Simulation summary

MgCeCo2P2 [P-3m1] by BEEF-vdW → ΔH_f -0.8 eV per atom
B2Al2NP3 [C2] by DFT-PBEsol → ΔH_f -0.4 eV per atom
Hf3Se [Cmcm] by r2SCAN+rVV10 → ΔH_f -0.7 eV per atom
ScAuSe2 [R3m] by DFT (r2SCAN) → ΔH_f -1.1 eV per atom
HgPb3Se4 [P-43m] by GAM → ΔH_f -0.3 eV per atom
MgMnCo2 [P4/mmm] by r2SCAN+rVV10 → ΔH_f 0.1 eV per atom
HfVN2 [Pmmn] by hybrid DFT (HSE06) (remark: not the ground state; doubtful) → ΔH_f -1.4 eV per atom
ZrScPd4Zn6 [I4mm] by r2SCAN+D3(BJ)+SOC (remark: doubtful: it includes the strain energy of another functional's geometry) → ΔH_f -0.5 eV per atom
RuCuP [F-43m] by BLYP → ΔH_f -0.1 eV per atom
SnPtO4 [Cmmm] by DFT-PBEsol → ΔH_f -1.1 eV per atom
Ti4AlC2As [P-6m2] by DFT-PBEsol → ΔH_f -0.9 eV per atom
TaW2N3 [R32] by DFT-PBEsol → ΔH_f -0.7 eV per atom
Cs2MgICl3 [Immm] by hybrid DFT (HSE06) → ΔH_f -1.9 eV per atom
B2NP [P-4m2] by DFT (LDA) (remark: doubtful: it includes the strain energy of another functional's geometry) → ΔH_f -0.5 eV per atom
MnNb2O6 [C2/m] by r2SCAN+rVV10 → ΔH_f -2.7 eV per atom
MgZr2O5 [Cmcm] by mBEEF → ΔH_f -3.6 eV per atom
Ba3Zn3SbAs2H3 [R3] by DFT-PBEsol → ΔH_f -0.7 eV per atom
Cs2PbZn2S4 [C2/m] by MACE-MPA-0+D3(BJ) (machine-learned potential) → ΔH_f -1.0 eV per atom
Na3Sr3P2Sb [P-62m] by SCAN (remark: doubtful: it includes the strain energy of another functional's geometry) → ΔH_f -0.9 eV per atom
Zn3S2Te [I-4m2] by PET-OMat-S (machine-learned potential) → ΔH_f -0.7 eV per atom
Ti2C [R-3m] by MS2 (remark: doubtful: it includes the strain energy of another functional's geometry) → ΔH_f -0.7 eV per atom
Ba2CdGa2O6 [C2/m] by hybrid DFT (HSE06) → ΔH_f -2.0 eV per atom
Li2LaScTe4 [P2/m] by PET-MAD-S 1.6 (machine-learned potential) → ΔH_f -1.5 eV per atom
BaSr2CdTe4 [Cmmm] by DFT-PBEsol → ΔH_f -1.3 eV per atom